an extra In atom in amorphous W2C, relaxed from the largest voids, mean over sites / r²SCAN (remark: this method missed its lab check; a learned potential made the glass; single hops understate the barrier to diffusion) / Em of the easiest single hop 2.68 eV
an extra Ge atom in amorphous Ta50Si20N30, relaxed from the largest voids, mean over sites / r²SCAN (remark: this method missed its lab check; a learned potential made the glass; the glass settled further at some sites; single hops understate the barrier to diffusion) / Em of the easiest single hop 1.58 eV / saddle-point solution energy of the lowest-barrier hop vs. bulk Ge 2.48 eV
In interstitial in a-WSi₂, starting positions at the largest voids, after relaxation, mean over sites / PBEsol on r²SCAN geometries (remark: the same calculation in r2SCAN missed its lab check; a learned potential made the glass; single hops understate the barrier to diffusion) / Em of the easiest single hop 1.04 eV / saddle-point solution energy of the lowest-barrier hop vs. bulk In 2.16 eV
Nb interstitial in a-Ni₅₀Ta₅₀, starting positions at the largest voids, after relaxation, mean over sites / r²SCAN (remark: this method missed its lab check; a learned potential made the glass; other atoms move most in some hops; single hops understate the barrier to diffusion) / Em of the easiest single hop 1.85 eV